We ran DFT (r2SCAN) on the point defect H_O (next to 5 Li and 1 U) in Li₄UO₅ in I4/m (on 1 of 20 sublattice sites) and found that its net μ_spin per cell is 1 μB and its maximum local spin moment is 0.842 μB.

We ran WC on CaZnSiGeN₄ in I-4 and found that its volume is 11.9 Å3/atom.

When the neutral point defect V_Hf (site 2 of 4) in ordered HfS₀.₂₅Se₁.₂₅Te₀.₅ in P3m1 (36-atom host supercell) is calculated with rev-vdW-DF2, the DOS near EF (about ±0.4 eV) is 0.176 states/eV per atom.

When a neutral S-on-Mn antisite in Mn2SCl2 in C2/m (30-atom cell, from the pure elements) is calculated with r²SCAN+rVV10, the E_form is 4.32 eV.

When the (11-20) facet of BaLaNO in R3m (11.3 Å thick film) is calculated with MACE-MPA-0 (machine-learned potential), the specific surface energy is 0.69 J/m^2.

When the point defect Ga_In (11-fold site) in Sc₃Ni₂In₄ in P-6 (on 1 of 12 sublattice sites) is calculated with DFT (r2SCAN), the ΔE_sub is -0.31 eV.

When the (311) surface of L12 Ni3Fe in Pm-3m (4.2 Å film) is calculated with DFT-LDA (remark: doubtful: it includes the strain energy of another functional's geometry), the specific surface energy is 3.32 J/m^2.

We ran DFT (PBEsol) on the (001) facet of CrIr₂ in Cmcm (10.6 Å thick film) and found that its DOS near EF (about ±0.2 eV) is 1.059 states/eV per atom.

We ran DFT (r2SCAN) on Li₂SrSe₂ in P-3m1 and found that its reciprocal of the direction-averaged inverse hole effective mass is 0.564 m_0.

When the (10-10) facet of Mg₆IrPd₂ in P-3m1 (7.9 Å thick film) is calculated with SCAN+rVV10 (remark: doubtful), the DOS near EF (about ±0.2 eV) is 0.394 states/eV per atom.

We ran HSEsol on the (11-20) facet of TiWN₂ in P3m1 (4.6 Å thick film) (remark: doubtful: it includes the strain energy of another functional's geometry) and found that its specific surface energy is 1.46 J/m^2.

When the (100) facet of BaSrCdPBi in Cmc2₁ (9.2 Å thick film) is calculated with DFT (r2SCAN), the E_vac − E_VBM is 3.46 eV.

We ran DFT (PBEsol) on the point defect Mg_Bi in SrPd₂Bi in R-3m (on 1 of 8 sublattice sites) (remark: doubtful) and found that its DOS near EF (about ±0.4 eV) is 0.454 states/eV per atom.

When the neutral point defect V_C in Ta₃GaC₂ in P6₃/mmc (48-atom host supercell) is calculated with DFT (r2SCAN), the DOS near EF (about ±0.4 eV) is 0.266 states/eV per atom.

When the (001) facet of Ta₃Nb₈ in C2/m (12.4 Å thick film) is calculated with SOGGA (remark: doubtful: it includes the strain energy of another functional's geometry), the specific surface energy is 2.88 J/m^2.

When Sr₂Mo₁₂PS₁₅ in R3 is calculated with r²SCAN+D3(BJ)+SOC, the DOS near EF (about ±0.4 eV) is 0.473 states/eV per atom.

We ran DFT (r2SCAN) on the (001) facet of CaIrInGa₂Al in Pmma (14.2 Å thick film) and found that its calculated electronic band gap is 0.00 eV.

We ran SevenNet-l3i5 (machine-learned potential) on Rh substituting for Cr (3-fold site) in Cr23C6 in Fm-3m (1 in 23) and found that its ΔE_sub is 0.85 eV.

We ran vdW-DF3-opt2 on Nb₂FePtSn₂ in I-42d and found that its volume is 18.8 Å3/atom.

We ran r²SCAN+SOC on the (10-10) facet of YSc₂Al₆ in P6/mmm (6.7 Å thick film) (remark: doubtful) and found that its DOS near EF (about ±0.2 eV) is 0.640 states/eV per atom.

When Ni substituting for Pd in BaPd2Al9 in P6/mmm (1 in 4) is calculated with OFR2 (remark: doubtful: it includes the strain energy of another functional's geometry), the ΔE_sub is -0.03 eV.

We ran DFT (PBEsol) on the neutral point defect V_Au in Au₂Sn₃ in P6₃/mmc (40-atom host supercell, Sn-rich regime) and found that its E_form is 0.29 eV.

When the (110) facet of L21 VNi₂Al (8.1 Å thick film) is calculated with DFT (r2SCAN), the specific surface energy is 2.11 J/m^2.

We ran MACE-MPA-0 (machine-learned potential) on SrReO₃ in C2/m and found that its lowest zone-centre optic mode frequency (negative when imaginary) is 64.89 cm^-1.